First-principles data

According to HSE, In3Ga5Al2As2Sb8 (Pm) (remark: doubtful: it includes the strain energy of another functional's geometry) has an energy of mixing from In4AlAsSb4 and Ga4AlAsSb4 in the R3m structure of 18.62 meV/atom.
According to HSE, In3GaAlAsSb4 (Pm) (remark: doubtful: it includes the strain energy of another functional's geometry) has an energy of mixing from In4AlAsSb4 and Ga4AlAsSb4 in the R3m structure of 12.41 meV/atom.
At the r²SCAN level, InGa7Al2As2Sb8 (Pm) shows an energy of mixing from In4AlAsSb4 and Ga4AlAsSb4 in the R3m structure of 9.982 meV/atom.